DFT-HSE06 gives a Ta–Si defect pair (Ta_Hf–Si_Hf) in ferroelectric orthorhombic HfO2 (charge -2, spin 1/2, about C1 symmetry, nucleus: Ta with 7 O at 1.99 to 2.34 Å, part of the defect and with the most spin) (remark: transition-metal guests' couplings missed their lab check; much of the isotropic part may be the PAW potential's error; the PAW potential made test molecules' isotropic parts too large; the electron may be partly the host's own; the orbital term is left out, and may be large; the isotropic part lacks core polarization; in a test radical the isotropic part was over 25% off the all-electron value) a principal ¹⁸¹Ta hyperfine value (smallest in size) of -384 MHz, a principal ¹⁸¹Ta hyperfine value (middle in size) of -431 MHz and a principal ¹⁸¹Ta hyperfine value (largest in size) of -634 MHz.